monoclinic HfO2 (P21/c), C on O's site next to Sr on Hf's site, charge -1, spin 1/2, on the O site with 3 Hf at a mean 2.08 Å, about C1 symmetry, nucleus: Hf with 7 O at 2.04 to 2.23 Å, 3.11 Å from the atom with the most spin by HSE06 (remark: the isotropic part lacks core polarization) => isotropic hyperfine coupling constant of ¹⁷⁷Hf 23.7 MHz, ¹⁷⁷Hf dipolar HFC A_dip (A∥ = A_iso + 2A_dip) 1.67 MHz